{"compound": "C5H16N2O10P2", "space_group": "P-1", "system": "at 2 GPa", "method": "r2SCAN+D3(BJ)", "remark": "doubtful: the cell isn't fully relaxed", "calculated lowest direct bandgap [eV]": 4.808}
{"compound": "C14H14B2N2O12Pt", "space_group": "P-1, no. 2", "system": "at a pressure of 1.5 GPa", "method": "HSE06+D3(BJ)", "calculated lowest direct bandgap [eV]": 2.825}
{"compound": "BaZnBiH", "space_group": "P3m1, no. 156", "method": "WC", "calculated lowest direct bandgap [eV]": 0.388}
{"compound": "Al4ZrGeS10", "space_group": "Amm2", "system": "+1% biaxial strain in the (100) plane", "method": "MN12-SX", "calculated lowest direct bandgap [eV]": 1.414}
{"compound": "Al2SiO5", "space_group": "Pnnm, no. 58", "method": "r²SCAN", "calculated lowest direct bandgap [eV]": 5.657, "observed": "band gap = 9.2 eV (andalusite, 300 K, normal-incidence specular reflectance)"}
{"compound": "CdI2 (cadmium(II) iodide)", "system": "two-dimensional (2D) nanosheet", "method": "HSE06@PBE", "calculated lowest direct bandgap [eV]": 3.564}
{"compound": "C20H14N2", "space_group": "P-1, no. 2", "system": "at a pressure of 3 GPa", "method": "vdW-DF2", "calculated lowest direct bandgap [eV]": 2.049}
{"compound": "CaPb2Te3", "space_group": "P-3m1, no. 164", "system": "lattice fixed to that of SrPb2Te3", "method": "r²SCAN", "calculated lowest direct bandgap [eV]": 1.545}